First-principles data

formula & symmetry & functional & remark & lowest optical-branch frequency at the BZ center (negative for an imaginary mode) [cm⁻¹] \\
\hline
Au2Bi3 & P63/mmc & PBEsol & - & 28.57 \\
tetragonal Zn$_{2}$AuMg$_{3}$ & P4/mmm & PBEsol & - & 75.69 \\
CsInBr3 & R-3 & MACE-MPA-0 (machine-learned potential) & - & 15.48 \\
tetragonal Mo$_{3}$Ta$_{3}$C$_{4}$ & P4mm & PET-OMat-S (machine-learned potential) & - & 51.68 \\
hexagonal Al$_{3}$PdCa$_{3}$Ge$_{2}$ & P$\bar{6}$2m & PBEsol & - & 108.5 \\
tetragonal Ni$_{3}$PdCo$_{3}$ & I4mm & MACE-MPA-0 (machine-learned potential) & - & 86.96 \\
tetragonal Cu$_{2}$NiIr & P4mm & PBEsol & - & 115.0 \\
trigonal ZnPd$_{2}$Y$_{3}$ & P$\bar{3}$m1 & PBEsol & - & 49.98 \\
In3Ga2AsSb4 & Imm2 & PBEsol & - & 32.34 \\
monoclinic Bi$_{4}$Sc$_{2}$Ba$_{3}$ & C2/m & PBEsol & - & 37.79 \\
hexagonal Zn$_{3}$CuSc$_{3}$Si$_{2}$ & P$\bar{6}$2m & PET-OMat-S (machine-learned potential) & - & 125.2 \\
tetragonal NiLaGeN & P4/nmm & PBEsol & - & 99.01 \\
triclinic PdTi$_{2}$S$_{6}$ & P$\bar{1}$ & PET-OMAD-S+D3(BJ) (machine-learned potential) & - & 86.67 \\
monoclinic RhTi$_{2}$S$_{4}$ & C2/m & PET-MAD-S 1.6 (machine-learned potential) & - & 132.8 \\
rhombohedral Zr$_{2}$MgN & R3m & PBEsol & - & 124.4 \\
monoclinic PdCsTe & C2/m & PBEsol & - & 35.00 \\
Y3Si & Pnma & PBEsol & - & 49.83 \\
monoclinic Zn$_{4}$Au$_{3}$Mg & C2/m & PBEsol & - & 43.03 \\
tetragonal PdFeZr$_{2}$ & P4/mmm & PET-OMat-S (machine-learned potential) & doubtful: it relaxed to a cell whose proportions differ from the given one's by over 8% & 90.17 \\
tetragonal InNiSc$_{2}$ & P4/mmm & MACE-MPA-0 (machine-learned potential) & - & 94.87 \\
trigonal BiSnAuNi & P3m1 & PBEsol & - & 76.95 \\
orthorhombic Ga$_{2}$In$_{3}$As$_{3}$Sb$_{2}$ & Imm2 & PET-MAD-S 1.6 (machine-learned potential) & - & 36.06 \\
rhombohedral CuLa$_{2}$Si & R3m & PBEsol & - & 98.96 \\
Ba8Ca & I4/mmm & PBEsol & - & 42.40 \\